DFT results

Calculations on the band of the Si-H stretch of SiH bonded to four Si (one mode per cell) at the reacting site after the step SiH4(g) → SiH3* + H* (at an adatom and the nearest rest atom (bare Si and bare Si)) on clean Si(111)-2×2 with adatoms (1.5 nm² cell) with DFT-PBEsol (remark: the product may have lower forms) yield a mean length of the bonds involved in the stretch of 1.513 angstrom.